r²SCAN+rVV10 with HSE06 band edges gives Co(0001) deposited on wolframite-type ZnWO4(010) a Schottky barrier to the conduction band of 0.63 eV.
r²SCAN+rVV10 with HSE06 band edges gives P6/mmm NbB2(10-11) on I-42d CuPN2(100) (remark: this method failed a lab check: a barrier's change between two metals on one substrate) a Schottky barrier to the conduction band of 2.20 eV and a Schottky barrier to the valence band of 1.09 eV.